DFT results

With rev-vdW-DF2//r2SCAN+rVV10, we obtain for PH3 adsorbed on Si(111), with one F on each top Si atom (coverage 0.87 per nm², intact) (remark: not checked against measurements; an idealized termination) an adsorption energy (negative if bound) of -0.16 eV. Calculations on MoO2(acac)2 adsorbed on Mo(321) precovered with 5.4 CO per nm² (1.67 nm² cell, acac: acetylacetonate) with rev-vdW-DF2 (remark: this method missed its lab check on clean surfaces) yield an adsorption energy E_ads (negative = bound) of -4.95 eV. With rev-vdW-DF2, we obtain for Al(CH3CH(CH2)CH3)3 adsorbed on Al/Sc-terminated Al3Sc(111) precovered with 15.3 Al per nm² (slab area 2.03 × 10⁻¹⁴ cm² per cell) (remark: this method missed its lab check on clean surfaces; the surface itself rearranges; an adsorbed state may be short-lived) an adsorption energy E_ads (negative = bound) of -1.25 eV and an adsorption energy difference from the bare surface (positive if weaker) of 0.32 eV. Calculations on Ir(MeCp)(chd) adsorbed on Ir(100) (chd: 1,3-cyclohexadiene) with rev-vdW-DF2 (remark: this method missed its lab check; an adsorbate's ring lies on the surface, and has nearly left its metal) yield an adsorption energy E_ads (negative = bound) of -4.62 eV and a formation energy w.r.t. Ir(s) + CH4(g) + H2(g) of 8.96 eV. Calculations on octafluorocyclobutane adsorbed on chlorinated rutile TiO2(110), with 2.6 terminal Cl and 2.6 bridging Cl per nm² (molecular adsorption, coverage 0.87 nm⁻²) with r2SCAN+rVV10 (remark: not checked against measurements; depends on the slab's thickness) yield an adsorption energy (negative if bound) of -0.69 eV. With rev-vdW-DF2, we obtain for SiH2I2 adsorbed on the Ni/Si-terminated (111) surface of NiSi at an acetylacetonate precoverage of 1.9 nm⁻² (1.54 nm² cell, acac: acetylacetonate) (remark: this method missed its lab check on clean surfaces) an adsorption energy E_ads (negative = bound) of -0.64 eV. With HSE06-D3//r2SCAN+rVV10, we obtain for HNMe2 adsorbed on Ge(100)-(2×1), with one SH and one H on each dimer, and every SH on the same side of the row (molecular adsorption, coverage 0.78 nm⁻²) (remark: not checked against measurements; at best metastable, as a reacted form is lower in r2SCAN+rVV10) an adsorption energy (negative if bound) of -0.44 eV. Calculations on HCl adsorbed on the Si-terminated CoSi2(111) surface pre-covered by 9.0 Cl nm⁻² (slab area 1.12 × 10⁻¹⁴ cm² per cell) with rev-vdW-DF2 (remark: this method missed its lab check on clean surfaces; the surface itself rearranges; may include a further rebuilding of the surface) yield an adsorption energy E_ads (negative = bound) of -0.17 eV and an adsorption energy difference from the bare surface (positive if weaker) of 0.05 eV. With optB88-vdW//rev-vdW-DF2, we obtain for Al(CH3)3 on the Al/Ir-terminated (110) surface of IrAl at an initial PF3 coverage of 2.9 nm⁻² (slab area 1.02 × 10⁻¹⁴ cm² per cell) (remark: the same calculation in rev-vdW-DF2 missed its lab check on clean surfaces; a bond is so stretched that an adsorbate may be little more than its pieces; an adsorbed state may be short-lived) an adsorption energy E_ads (negative = bound) of -1.41 eV and an adsorption energy difference from the bare surface (positive if weaker) of 0.36 eV. Calculations on SiMe3Cl adsorbed on amorphous Ta2O5 with 4.7 OH per nm² (molecular adsorption, coverage 0.79 nm⁻²) with RPBE-D3//r2SCAN+rVV10 (remark: not checked against measurements; one small patch, and a learned potential made the glass; the surface is metastable, as it has a lower form; at best metastable, as a reacted form is lower in r2SCAN+rVV10) yield an adsorption energy (negative if bound) of -0.87 eV. Calculations on SiMe2(NMe2)2 adsorbed on amorphous HfO2 with 6.7 F per nm² (coverage 0.84 per nm², intact) with ωB97M-V//r2SCAN+rVV10 (remark: not checked against measurements; one small patch, and a learned potential made the glass; the surface is metastable, as it has a lower form) yield an adsorption energy (negative if bound) of -2.14 eV. With optB88-vdW//rev-vdW-DF2, we obtain for atomic Cl adsorbed on Co/Si-terminated CoSi(100) precovered with 1.9 (EtCp) per nm² (slab area 1.56 × 10⁻¹⁴ cm² per cell) (remark: the same calculation in rev-vdW-DF2 missed its lab check on clean surfaces) an adsorption energy E_ads (negative = bound) of -3.60 eV. With rev-vdW-DF2//r2SCAN+rVV10, we obtain for aniline adsorbed on AlN(0001), with three F for every four top Al atoms (molecular adsorption, coverage 1.00 nm⁻²) (remark: not checked against measurements; the slab has an unscreened polarization field; a bond of the surface opens) an adsorption energy (negative if bound) of -3.10 eV. With optB88-vdW//rev-vdW-DF2, we obtain for adsorbed HI on Rh(111) with preadsorbed Cl at 7.0 atoms/nm² (slab area 1.01 × 10⁻¹⁴ cm² per cell) (remark: the same calculation in rev-vdW-DF2 missed its lab check on clean surfaces; an adsorbed state may be short-lived) an adsorption energy E_ads (negative = bound) of -0.43 eV and an adsorption energy difference from the bare surface (positive if weaker) of 0.34 eV. Calculations on Sn(NMe2)4 adsorbed on a free monolayer of WS2 (molecular adsorption, coverage 0.72 nm⁻²) with r2SCAN+rVV10 (remark: not checked against measurements) yield an adsorption energy (negative if bound) of -0.73 eV. With rev-vdW-DF2, we obtain for Al(C2H5)Cl2 on the Al/Cu-terminated η2-CuAl(001) surface, with a the longest and b the shortest cell axis (remark: this method missed its lab check) an adsorption energy E_ads (negative = bound) of -2.14 eV and a ΔE_f [Al(s), CH4(g), HCl(g), H2(g) reference] of -2.89 eV. Calculations on OH adsorbed on GaN(10-10) carrying a single NH2 on every top-layer Ga and a single H on every top-layer N (molecular adsorption, coverage 1.01 nm⁻²) with r2SCAN+rVV10 (remark: not checked against measurements; at best metastable, as a reacted form is lower in r2SCAN+rVV10) yield an adsorption energy (negative if bound) of -0.92 eV. Calculations on RhCl3 adsorbed on Si-terminated RhSi(011) (MnP type, axes b < a < c) carrying 12.6 preadsorbed Si per nm² (slab area 1.58 × 10⁻¹⁴ cm² per cell) with RPBE//rev-vdW-DF2 (remark: the same calculation in rev-vdW-DF2 missed its lab check on clean surfaces; the surface itself rearranges; the layer rearranges into a higher form than its reference, and a lower one may exist; it may split as it lands; the search may have missed a lower arrangement of the layer) yield an adsorption energy E_ads (negative = bound) of -4.47 eV. Calculations on HI* on Al/Co-terminated CoAl(110) precovered with 3.3 I*/nm² (slab area 0.91 × 10⁻¹⁴ cm² per cell) with rev-vdW-DF2 (remark: this method missed its lab check on clean surfaces) yield an adsorption energy E_ads (negative = bound) of -0.79 eV and an adsorption energy difference from the bare surface (positive if weaker) of -0.13 eV. With ωB97M-V//r2SCAN+rVV10, we obtain for NH2/a-Al2O3, clean amorphous surface (molecular adsorption, coverage 0.90 nm⁻²) (remark: not checked against measurements; one small patch, and a learned potential made the glass) an adsorption energy (negative if bound) of -1.41 eV. With RPBE//rev-vdW-DF2, we obtain for Ru(EtCp)2 adsorbed on Al-terminated RuAl(100) precovered with 1.9 CH3CH(CH2)CH3 per nm² (1.61 nm² cell) (remark: the same calculation in rev-vdW-DF2 missed its lab check on clean surfaces) an adsorption energy E_ads (negative = bound) of 0.35 eV and an adsorption energy difference from the bare surface (positive if weaker) of 0.06 eV. Calculations on Zr(NMe2)4 adsorbed on Si0.5Ge0.5(100)-(2×1), with one Cl on each dimer atom (molecular adsorption, coverage 0.82 nm⁻²) with rev-vdW-DF2//r2SCAN+rVV10 (remark: not checked against measurements; the gap nearly closes, so it's sensitive to the cell and method; one random arrangement of the alloy; at best metastable, as a reacted form is lower in r2SCAN+rVV10) yield an adsorption energy (negative if bound) of -0.57 eV.